1. monoclinic CaAl2TaS6 [P2/m, no. 10]: DFT-r2SCAN net magnetic moment 0.00 μB per atom
2. rhombohedral CoAl3O6 [R3, no. 146]: DFT-r2SCAN net magnetic moment 0.00 μB per atom
3. monoclinic MgSi3 [P2_1/c, no. 14]: DFT-r2SCAN net magnetic moment 0.00 μB per atom
4. rhombohedral Ga6AlAs7 [R3m, no. 160]: DFT-r2SCAN net magnetic moment 0.00 μB per atom